Crystal & Case & Theory & Result \\
\hline
gaseous SePhCl & name: chloro(phenyl)selenium & ωB97X-D3(BJ) & charge on the Se atom from Hirshfeld population analysis (HPA) 0.10 e; Hirshfeld charge of the Ph ligand 0.03 e; charge on the Cl atom from Hirshfeld population analysis (HPA) -0.13 e \\
gaseous Se(NEtMe)2⁻ & doublet, in loosely held pieces, anion of: bis(ethylmethylamido)selenium & ωB97X-D3(BJ) & charge on the Se atom from Hirshfeld population analysis (HPA) -0.47 e; unpaired spin population on selenium from Hirshfeld analysis 0.02 \\
gaseous Se(NHMe)(NEtMe) & name: (ethylmethylamido)(methylamido)selenium & ωB97X-D3(BJ) & charge on the Se atom from Hirshfeld population analysis (HPA) 0.14 e; Hirshfeld charge of the NHMe ligand -0.06 e; Hirshfeld charge of the ethylmethylamido group -0.08 e \\